| Compound | Theory | Remark | Adatom–Cu bond length (shortest) at the most stable site [angstrom] | Height above the topmost atom of the clean surface at the most stable adsorption site [angstrom] | q_Bader at the most stable adsorption site [e] | Absolute Hirshfeld spin moment of the adatom at its most stable site [Bohr magnetons] |
|---|---|---|---|---|---|---|
| Hf monomer on Cu(110) | r2SCAN+rVV10 | the adatom is metastable, as it's lower once it enters or rearranges the surface; the adatom is partly embedded, or the surface buckles under it | 2.53 | 0.90 | 1.33 | 0.00 |